Simulation summary

amorphous phase of In-Ga-Zn-O with 2:1:2 cation stoichiometry, random O atom, no defects by r2SCAN with a full core hole (remark: such values missed their lab check; a learned potential made the glass) => centroid of the O K-edge X-ray absorption spectrum from 528 to 548 eV, broadened by 1 eV, aligned to the experimental peak of ZnO and averaged over the 3 O sites coordinated by 2 In and 2 Ga 538.45 eV, normalized first moment of the O K-edge absorption spectrum over 528–548 eV (1 eV broadening, calibrated to the measured ZnO peak, 5-site average for O bound to 2 In, 1 Ga and 1 Zn) 538.50 eV, centroid of the O K-edge X-ray absorption spectrum from 528 to 548 eV, broadened by 1 eV, aligned to the experimental peak of ZnO and averaged over the 8 O sites coordinated by 2 In and 2 Zn 538.38 eV, centroid of the O K-edge X-ray absorption spectrum from 528 to 548 eV, broadened by 1 eV, aligned to the experimental peak of ZnO and averaged over the 7 O sites coordinated by 3 In and 1 Zn 538.27 eV, normalized first moment of the O K-edge absorption spectrum over 528–548 eV (1 eV broadening, calibrated to the measured ZnO peak, 6-site average for O bound to 1 In, 1 Ga and 1 Zn) 538.48 eV, normalized first moment of the O K-edge absorption spectrum over 528–548 eV (1 eV broadening, calibrated to the measured ZnO peak, 3-site average for O bound to 1 In, 1 Ga and 2 Zn) 538.60 eV
non-crystalline InGaZnO₄ formed by cooling at 3 kelvin per picosecond, random O atom, no defects by r2SCAN with a full core hole (remark: such values missed their lab check; a learned potential made the glass) => normalized first moment of the O K-edge absorption spectrum over 528–548 eV (1 eV broadening, calibrated to the measured ZnO peak, 4-site average for O bound to 1 In, 1 Ga and 2 Zn) 538.46 eV, centroid of the O K-edge X-ray absorption spectrum from 528 to 548 eV, broadened by 1 eV, aligned to the experimental peak of ZnO and averaged over the 3 O sites coordinated by 1 In and 3 Zn 538.51 eV
amorphous phase of In-Ga-Zn-O with 10:1:1 cation stoichiometry, random O atom, no defects by LAK with a full core hole on r2SCAN geometries (remark: such values missed their lab check; a learned potential made the glass) => centroid of the O K-edge X-ray absorption spectrum from 528 to 548 eV, broadened by 1 eV, aligned to the experimental peak of ZnO and averaged over the 6 O sites coordinated by 3 In and 1 Zn 538.27 eV, site-averaged O K-edge XANES centroid for O coordinated by 4 In (19 sites, range 528–548 eV, broadening 1 eV, aligned to the experimental ZnO peak) 538.22 eV